Computed values

Q: What does r2SCAN give for ScTiPd2(110) surface (P4/mmm, no. 123) (8.9 Å slab)?
A: The DOS near EF (about ±0.2 eV) is 0.873 states/eV per atom.